Calculated properties

OFR2 run on Al1 Ga1 Hf10 Zn4 (Cmmm, #65) (remark: doubtful: it includes the strain energy of another functional's geometry) finished: energy of mixing from Hf5Zn2Al and Hf5Zn2Ga in the I4/mmm structure = 0.549 meV/atom